DFT results

- orthorhombic BaAg$_2$SiSe$_2$Te$_2$ (No. 42), +2% [001] uniaxial strain: PET-OMAD-S (machine-learned potential) volume 28.4 Å³/atom
- MgPb3S2SeTe (I4mm), -0.8% uniaxial strain along [110]: r²SCAN median photon energy of the optical transitions 3.295 eV, energy difference ΔE with respect to the unstrained lattice 0.350 meV atom⁻¹, uniaxial stress (tension positive) -0.479 GPa
- monoclinic NbMo (No. 12): PBEsol lowest optical-branch frequency at the BZ center (negative for an imaginary mode) 184.8 cm⁻¹
- C15 NbCo$_2$: LAK (remark: doubtful: the average over energy may be far from the value at the Fermi level itself, and can even change the other way) density of electronic states g(E) within roughly 0.2 eV on either side of the Fermi level 1.400 states/eV per atom
- tetragonal ordered Zr$_{0.5}$Ti$_{0.5}$O$_2$ (No. 109), at 3 GPa: rigid-ion Morse (force field) volume 11.6 Å³/atom
- LaNiO6Br (P312), on the lattice of LaNiO6I: HSE06 magnetic moment 0.22 μB per atom
- monoclinic TiHf$_2$NbO$_8$ (No. 8), uniaxially strained by +2.4% along [001], zero transverse strain: PBEsol (remark: doubtful: the average over energy may be far from the value at the Fermi level itself, and can even change the other way) density of electronic states g(E) within roughly 0.4 eV on either side of the Fermi level 0.572 states/eV per atom
- tetragonal ordered Fe$_2$CoSi$_{0.5}$Ge$_{0.5}$ (No. 115): r²SCAN lattice parameter along the a axis 3.979 angstrom, unit-cell parameter c 5.630 angstrom, density ρ 8.232 g/cm3, mean nearest-neighbour (NN) spacing 2.428 angstrom, distance from iron to the closest atom in its first coordination shell 2.419 angstrom, maximum first-shell Fe–neighbour separation r$_{max}$ 2.873 angstrom
- Zr5Au3 (P4/mmm): PBEsol density of electronic states g(E) within roughly 0.2 eV on either side of the Fermi level 0.748 states/eV per atom, shear modulus (VRH average) 40.26 GPa, modulus of elasticity (Hill average) 109.9 GPa, stiffness matrix element C11 181.4 GPa, stiffness matrix element C12 98.01 GPa, stiffness matrix element C13 125.9 GPa
- AuAlSnSe4 (C2), C2 order: PBEsol calculated band-gap energy 0.19 eV
- cubic NpIn$_3$ (No. 221): optPBE-vdW enthalpy of formation -0.06 eV/atom
- tetragonal TaMnIrRh (No. 119): r²SCAN (remark: doubtful: it relaxed to a cell whose proportions differ from the given one's by over 8%) calculated band-gap energy 0.00 eV
- trigonal SnMo$_3$S$_2$Te$_6$ (No. 156): r2SCAN+rVV10 volume 24.6 Å³/atom
- Hf3Pd2Al3 (P-62m), -1% uniaxial strain along [1-100]: PBEsol volume 17.9 Å³/atom
- trigonal Ta$_3$Cr$_2$Mo$_4$ (No. 164), +1.5% [1$\bar{1}$00] uniaxial strain: r²SCAN volume 15.5 Å³/atom
- tetragonal CrIr$_2$Ni$_9$ (No. 123): PBEsol+DMFT calculated band-gap energy 0.00 eV